r²SCAN predicts that Ba2Au4Ga3Al (space group P-4m2) has a CIELAB lightness L* of 85, a redness (a*) of -2, a colour coordinate b* of 5 and a C* (CIELAB color) of 5. HSE06 predicts that CsCuC2 (space group P4_2/mmc) has a calculated bandgap of 2.82 eV. HSE06 predicts that Ba2NpSe2S2 (space group I4/mmm) has a calculated bandgap of 2.26 eV. r²SCAN predicts that SrPt3Si2 (space group P6/mmm) has a bulk modulus K of 151 GPa.